Calculated properties

[HSE06-D3(BJ)//r2SCAN+rVV10 with a ωB97M-V cluster correction] otherwise Cl-passivated Si(001)-2×1 surface, reaction B2H6(g) → BH3* + BH3(g) (dissociative adsorption) at the two atoms of one dimer (bare Si and bare Si), periodic surface cell, 2.36 nm² (remark: r2SCAN+rVV10 missed its lab check on barriers; the saddle covers only part of the step): transition-state energy relative to the adsorbed state = 0.41 eV, apparent activation energy (TS relative to the separated reactants) = -0.08 eV, effective energy barrier including the desorption step (largest climb from any state to any later state) = 0.41 eV
[RPBE//r2SCAN+rVV10] amorphous SiO2 with 4.1 OH per nm², reaction OH* + EtSH → SEt* + H2O (surface group's replacement), 1.45 nm² cell (remark: not checked against measurements; one patch of a glass that a learned potential made): transition-state energy relative to the adsorbed state = 1.96 eV, apparent activation energy (TS relative to the separated reactants) = 1.83 eV, activation energy of the reverse reaction starting from the adsorbed products = 1.15 eV